{"formula": "Rb2Se3", "sg": "#36", "xc": "r²SCAN+rVV10", "mass per unit volume [g cm⁻³]": 4.09, "formation energy with respect to competing phases [meV per atom]": -40, "cohesive energy Ec [eV per atom]": 2.91}
{"formula": "SrCaSn", "sg": "#62", "xc": "r²SCAN+rVV10", "mass per unit volume [g cm⁻³]": 3.96, "formation energy with respect to competing phases [meV per atom]": -36, "cohesive energy Ec [eV per atom]": 3.36}
{"formula": "Pt4Cu3Ge", "sg": "#139", "xc": "r2SCAN", "mass per unit volume [g cm⁻³]": 15.77, "formation energy with respect to competing phases [meV per atom]": 6, "cohesive energy Ec [eV per atom]": 5.06, "total density of states (TDOS) at EF [per eV per atom]": 0.34}
{"formula": "Sr12ZnCo5Si12O42", "sg": "#1", "xc": "r²SCAN+U", "mass per unit volume [g cm⁻³]": 4.02, "formation energy with respect to competing phases [meV per atom]": 0}
{"formula": "K2AuBi", "sg": "#63", "xc": "r2SCAN", "mass per unit volume [g cm⁻³]": 5.66, "formation energy with respect to competing phases [meV per atom]": -29, "cohesive energy Ec [eV per atom]": 2.38}
{"formula": "YCu2Ge2", "sg": "#139", "xc": "r2SCAN", "mass per unit volume [g cm⁻³]": 7.19, "formation energy with respect to competing phases [meV per atom]": -46, "cohesive energy Ec [eV per atom]": 4.49, "total density of states (TDOS) at EF [per eV per atom]": 0.22}
{"formula": "GaSe2", "sg": "#2", "xc": "r²SCAN+rVV10", "mass per unit volume [g cm⁻³]": 4.92, "formation energy with respect to competing phases [meV per atom]": 89, "cohesive energy Ec [eV per atom]": 3.30}
{"formula": "CaCu2P2", "sg": "I4/mmm", "xc": "r²SCAN+rVV10", "mass per unit volume [g cm⁻³]": 4.96, "formation energy with respect to competing phases [meV per atom]": 17, "cohesive energy Ec [eV per atom]": 4.18, "total density of states (TDOS) at EF [per eV per atom]": 0.24}